r2SCAN shifted to the HSE06 gap run on scheelite-type potassium perrhenate finished: direct absorption onset at α = 1 μm⁻¹ = 5.84 eV, calculated absorption onset energy minus bandgap = 0.16 eV, direct absorption onset at α = 10 μm⁻¹ = 5.91 eV, direct absorption coefficient at 589 nm = 0.00 per μm, limiting efficiency of a 0.5-micrometre-thick solar cell based on the direct absorption spectrum = 0.0 %
r2SCAN+rVV10 shifted to the HSE06 gap run on KDySiSe4 (P21) (remark: 4f levels left out) finished: direct absorption onset at α = 1 μm⁻¹ = 3.36 eV, calculated absorption onset energy minus bandgap = 0.26 eV, direct absorption onset at α = 10 μm⁻¹ = 3.87 eV, direct absorption coefficient at 589 nm = 0.00 per μm, limiting efficiency of a 0.5-micrometre-thick solar cell based on the direct absorption spectrum = 1.8 %